| crystal | system | method | distance from the Ti atom to its nearest neighbour, Sb (charge +1) [Å] | displacement of the Ti atom from the lattice site (charge +1) [Å] | distance from the Ti atom to its nearest neighbour, Sb (charge 0) [Å] | displacement of the Ti atom from the lattice site (charge 0) [Å] | distance from the Ti atom to its nearest neighbour, Sb (charge -1) [Å] | displacement of the Ti atom from the lattice site (charge -1) [Å] |
|---|---|---|---|---|---|---|---|---|
| zinc-blende AlSb | Ti_Al center | r2SCAN+rVV10 | 2.71 | 0.11 | 2.71 | 0.12 | 2.72 | 0.03 |